Calculated properties

Within rev-vdW-DF2, the loss of one H atom from adsorbed CH2CHO to the W(110) surface, leaving CHCHO* and H* is found to have a stretched C-H bond length in the TS geometry (bond breaking) of 1.53 angstrom, an absolute value of the transition-state imaginary frequency, frozen slab of 1082 cm^-1, a net charge on the adsorbate at the saddle point (Bader partitioning) of -1.29 e and a ΔE_ZPE‡ for the forward reaction of -0.12 eV.
CH3N(C)CH2CH2NCH3* → CH3N(C)CH2CH2NCH2* + H* on Al/Ni-terminated NiAl(110) was studied in rev-vdW-DF2, where its stretched C-H bond length in the TS geometry (bond breaking) equals 1.57 angstrom, its absolute value of the transition-state imaginary frequency, frozen slab equals 1011 cm^-1, its net charge on the adsorbate at the saddle point (Bader partitioning) equals -1.65 e and its ΔE_ZPE‡ for the forward reaction equals -0.15 eV.
Within rev-vdW-DF2, cyclo[CH(O)CHCHCHCHCH]* + * → cyclo[CCHCH(O)CHCHCH]* + H* over Ru(0001) is found to have a stretched C-H bond length in the TS geometry (bond breaking) of 1.68 angstrom, an absolute value of the transition-state imaginary frequency, frozen slab of 856 cm^-1, a net charge on the adsorbate at the saddle point (Bader partitioning) of -0.96 e and a ΔE_ZPE‡ for the forward reaction of -0.18 eV.
Within rev-vdW-DF2, the reaction CH2CHCH(CH2)O* + O* → CH2CH(O)CHCH* + OH* on Ir(111) is found to have a stretched C-H bond length in the TS geometry (bond breaking) of 1.40 angstrom, a H–O distance in the transition state, forming bond of 1.22 angstrom, an absolute value of the transition-state imaginary frequency, frozen slab of 1449 cm^-1, a net charge on the adsorbate at the saddle point (Bader partitioning) of -1.16 e and a ΔE_ZPE‡ for the forward reaction of -0.18 eV.
Within rev-vdW-DF2, the elementary step *CH + *O → *C + *OH over Mo(110) is found to have a stretched C-H bond length in the TS geometry (bond breaking) of 1.56 angstrom, a H–O distance in the transition state, forming bond of 1.24 angstrom, an absolute value of the transition-state imaginary frequency, frozen slab of 1509 cm^-1, a net charge on the adsorbate at the saddle point (Bader partitioning) of -1.85 e and a ΔE_ZPE‡ for the forward reaction of -0.12 eV.
dissociation of cyclo[CH2CH2CH2CH2CH2CH2CH2CH]* into cyclo[CH2CH2CH2CH2CH2CH2CHCH]* and H* on the Al-terminated (001) slab of θ-CuAl2 was studied in rev-vdW-DF2, where its stretched C-H bond length in the TS geometry (bond breaking) equals 1.92 angstrom, its absolute value of the transition-state imaginary frequency, frozen slab equals 340 cm^-1, its net charge on the adsorbate at the saddle point (Bader partitioning) equals -0.91 e and its ΔE_ZPE‡ for the forward reaction equals -0.18 eV.
the reaction Mo((CH3)3CN)2(N(CH3)2)2* → Mo((CH3)3CN)2(CH3NCH2)(N(CH3)2)* + H* on Mo/N-terminated β-Mo2N(001) was studied in rev-vdW-DF2 (remark: the program warned about an electronic state), where its stretched C-H bond length in the TS geometry (bond breaking) equals 1.64 angstrom, its absolute value of the transition-state imaginary frequency, frozen slab equals 982 cm^-1, its net charge on the adsorbate at the saddle point (Bader partitioning) equals -1.67 e and its ΔE_ZPE‡ for the forward reaction equals -0.17 eV.
dissociation of adsorbed CH3N(CH3)CH2CHN(CH3)CH3 into adsorbed CH3N(CH3)CHCHN(CH3)CH3 and an adsorbed H atom on Ni-terminated δ-Ni2Si(100) (axes b < a < c) was studied in rev-vdW-DF2, where its stretched C-H bond length in the TS geometry (bond breaking) equals 1.49 angstrom, its absolute value of the transition-state imaginary frequency, frozen slab equals 895 cm^-1, its net charge on the adsorbate at the saddle point (Bader partitioning) equals 0.02 e and its ΔE_ZPE‡ for the forward reaction equals -0.20 eV.
Within rev-vdW-DF2, the reaction dmap* → CH3N(CH3)CH2C(CH3)O* + H* on Cu(111) (dmap: 1-dimethylamino-2-propoxide) is found to have a stretched C-H bond length in the TS geometry (bond breaking) of 1.68 angstrom, an absolute value of the transition-state imaginary frequency, frozen slab of 711 cm^-1, a net charge on the adsorbate at the saddle point (Bader partitioning) of -0.44 e and a ΔE_ZPE‡ for the forward reaction of -0.21 eV.
*CH3C → *CH2C + *H on NiSi2(111) (Si-terminated) was studied in rev-vdW-DF2, where its stretched C-H bond length in the TS geometry (bond breaking) equals 1.61 angstrom, its absolute value of the transition-state imaginary frequency, frozen slab equals 972 cm^-1, its net charge on the adsorbate at the saddle point (Bader partitioning) equals -1.63 e and its ΔE_ZPE‡ for the forward reaction equals -0.17 eV.
the reaction (Cp)* → cyclo[CCHCHCHCH]* + H* on Si-terminated CoSi2(111) precovered with 2.0 Co(Cp) per nm² (surface cell area 1.49 nm²) was studied in rev-vdW-DF2, where its stretched C-H bond length in the TS geometry (bond breaking) equals 1.53 angstrom, its absolute value of the transition-state imaginary frequency, frozen slab equals 747 cm^-1, its net charge on the adsorbate at the saddle point (Bader partitioning) equals -0.96 e and its ΔE_ZPE‡ for the forward reaction equals -0.15 eV.
the reaction CH3NC(CH3)O* → CH3C(O)NCH2* + H* on Rh(111) was studied in rev-vdW-DF2, where its stretched C-H bond length in the TS geometry (bond breaking) equals 1.49 angstrom, its absolute value of the transition-state imaginary frequency, frozen slab equals 891 cm^-1, its net charge on the adsorbate at the saddle point (Bader partitioning) equals -0.37 e and its ΔE_ZPE‡ for the forward reaction equals -0.16 eV.